DFT results

Compound & Space group & Case & Method & Remark & Result & lab value \\
\hline
ε-Ti2N & P42/mnm & +1.5% uniaxial deformation along [110] & PET-OMat-S (machine-learned potential) & - & lowest optical phonon at the zone centre (negative if imaginary) 115.0 cm⁻¹ & - \\
AlMo3NbTi & Amm2 & - & PET-MAD-S 1.6 (machine-learned potential) & - & lowest optical phonon at the zone centre (negative if imaginary) 96.44 cm⁻¹ & - \\
PdTiZr & P4/nmm & under biaxial strain of +0.8% in the (001) plane & EAM (force field) & doubtful: it relaxed to a cell whose proportions differ from the given one's by over 8% & lowest optical phonon at the zone centre (negative if imaginary) 88.07 cm⁻¹ & - \\
ordered TlGaS1.5Te0.5 & P3m1 & under 1 GPa & LDA & - & lowest optical phonon at the zone centre (negative if imaginary) 18.63 cm⁻¹ & - \\
InScSe2 & R3m & - & PBEsol & - & lowest optical phonon at the zone centre (negative if imaginary) 50.22 cm⁻¹ & - \\
Nb3Zr4 & I4/mmm & - & PBEsol & - & lowest optical phonon at the zone centre (negative if imaginary) 52.35 cm⁻¹ & - \\
BiMgAg & C2/m & - & r2SCAN & - & lowest optical phonon at the zone centre (negative if imaginary) 30.10 cm⁻¹ & - \\
cotunnite HfO2 & Pnma & -3% uniaxial deformation along [010] & PBEsol & - & lowest optical phonon at the zone centre (negative if imaginary) 91.17 cm⁻¹; mean electronic relative permittivity 5.800; long-wavelength refractive index (mean over directions) 2.408 & unstrained HfO2 (phase not stated): electronic permittivity = 4 (refractive index squared), refractive index = 1.95 (infrared) \\
SnMnS4 & P2/m & - & r2SCAN+rVV10 & - & lowest optical phonon at the zone centre (negative if imaginary) 106.2 cm⁻¹ & - \\
LaCaNaCl6 & P3 & - & HSE06 & - & lowest optical phonon at the zone centre (negative if imaginary) 63.28 cm⁻¹ & - \\
Pb2SnO4 & P1 & - & rVV10 & - & lowest optical phonon at the zone centre (negative if imaginary) 49.83 cm⁻¹ & - \\
PtTa & Cmcm & +3% equibiaxial strain in (010), other strain components zero & EAM (force field) & - & lowest optical phonon at the zone centre (negative if imaginary) -35.22 cm⁻¹ & - \\